Computed values

compound	symmetry	functional	remark	ΔV/V relative to rev-vdW-DF2, relaxed cells [%]
MnP-type IrSi	Pnma	optB88-vdW	has imaginary modes	2.0